hcp aluminium in No. 194, ε_[0001] = +0.8%, uniaxial by HISS (remark: doubtful: the k-mesh, or the interpolation on it, may be too coarse) → average DOS within approximately ±0.2 eV of the Fermi level 0.358 states/eV per atom
Al5Ga in Cmmm, on the lattice of Al5Si by vdW-DF-C09 → average DOS within approximately ±0.2 eV of the Fermi level 0.375 states/eV per atom
FePt$_{3}$ in No. 139 by OFR2 → average DOS within approximately ±0.2 eV of the Fermi level 0.999 states/eV per atom, Fermi-surface average of v$_{F}$ 2.801 10⁵ m/s, spin polarization near E$_{F}$ -3.08 %, largest atomic spin magnetic moment 3.241 μ_B; vs experiment: FePt3 (Cu3Au type, Pm-3m): ordered moment 3.3 μB (for Fe, atomically ordered, neutron diffraction)
La$_{4}$Hf in No. 166, under an applied pressure of 2 GPa by HSE06 → average DOS within approximately ±0.2 eV of the Fermi level 1.129 states/eV per atom
TiTaNi2Al4 in Pmm2 by PBEsol → average DOS within approximately ±0.2 eV of the Fermi level 0.717 states/eV per atom
ZrRhPdAl in F-43m by rev-vdW-DF2 → average DOS within approximately ±0.2 eV of the Fermi level 0.690 states/eV per atom, Fermi-surface average of v$_{F}$ 3.918 10⁵ m/s
Y$_{3}$PdIn$_{2}$ in No. 164 by PBEsol → average DOS within approximately ±0.2 eV of the Fermi level 0.807 states/eV per atom, shear modulus (VRH average) 18.16 GPa, Young's modulus (Voigt–Reuss–Hill average) 50.38 GPa, C$_{11}$ 105.1 GPa, C$_{12}$ 66.85 GPa, C$_{13}$ 50.90 GPa
LaAuSi in Pmmm by HSE06 → average DOS within approximately ±0.2 eV of the Fermi level 0.336 states/eV per atom
TiHfCN in Pmm2 by HISS → average DOS within approximately ±0.2 eV of the Fermi level 0.298 states/eV per atom, Fermi-surface average of v$_{F}$ 4.437 10⁵ m/s
Mn$_{2}$OsAl$_{3}$ in No. 123 by LDA → average DOS within approximately ±0.2 eV of the Fermi level 0.926 states/eV per atom, spin polarization near E$_{F}$ -64.15 %, largest atomic spin magnetic moment 1.891 μ_B
Cu2GeTe3 in Imm2, +2% biaxial strain in the (010) plane by LDA → average DOS within approximately ±0.2 eV of the Fermi level 0.217 states/eV per atom
LaCuSn in No. 186 by TASK → average DOS within approximately ±0.2 eV of the Fermi level 0.146 states/eV per atom
Re$_{3}$Ag in No. 65 by vdW-DF-cx → average DOS within approximately ±0.2 eV of the Fermi level 0.759 states/eV per atom, Fermi-surface average of v$_{F}$ 5.522 10⁵ m/s
LaScNi$_{2}$Ga$_{2}$ in No. 164, in the unit cell of LaScNi$_{2}$Sn$_{2}$ by HSE06 (remark: doubtful: a control may not isolate what it is meant to, or may not be quite as described) → average DOS within approximately ±0.2 eV of the Fermi level 0.443 states/eV per atom
TaNi$_{5}$ in No. 216, ε_[111] = -1.2%, uniaxial by r²SCAN+rVV10 → average DOS within approximately ±0.2 eV of the Fermi level 0.695 states/eV per atom
Pt$_{3}$Ni$_{2}$Au in No. 123, under an applied pressure of 7.5 GPa by PBEsol+SOC → average DOS within approximately ±0.2 eV of the Fermi level 1.317 states/eV per atom, largest atomic spin magnetic moment 0.529 μ_B, maximum magnitude of the site-projected orbital moment 0.065 μ_B
BaRhAu$_{2}$ in No. 166 by LDA → average DOS within approximately ±0.2 eV of the Fermi level 0.630 states/eV per atom, Fermi-surface average of v$_{F}$ 4.529 10⁵ m/s
Ti$_{2}$NbSn in No. 123 by WC → average DOS within approximately ±0.2 eV of the Fermi level 0.737 states/eV per atom, Fermi-surface average of v$_{F}$ 3.534 10⁵ m/s
indium antimony telluride in No. 139 by LDA → average DOS within approximately ±0.2 eV of the Fermi level 0.356 states/eV per atom
YLaAgCu in No. 216 by WC → average DOS within approximately ±0.2 eV of the Fermi level 0.846 states/eV per atom
Nb$_{2}$W$_{5}$ in No. 166 by PBEsol → average DOS within approximately ±0.2 eV of the Fermi level 0.396 states/eV per atom
Cu3Au-type Pt$_{3}$Cd, (001) plane strained biaxially by +1.6% by PBEsol → average DOS within approximately ±0.2 eV of the Fermi level 0.906 states/eV per atom, Fermi-surface average of v$_{F}$ 4.354 10⁵ m/s, strain energy per atom 4.513 meV/atom, direction-averaged in-plane stress σ$_{ip}$ (positive for tension) 2.690 GPa
NbO in Pm-3m, +3% biaxial strain in the (110) plane by r²SCAN+D3(BJ) → average DOS within approximately ±0.2 eV of the Fermi level 0.373 states/eV per atom, strain energy per atom 32.89 meV/atom, direction-averaged in-plane stress σ$_{ip}$ (positive for tension) 13.61 GPa
HfNi$_{2}$Si$_{2}$ in No. 139, under an applied pressure of 15 GPa by LDA → average DOS within approximately ±0.2 eV of the Fermi level 0.507 states/eV per atom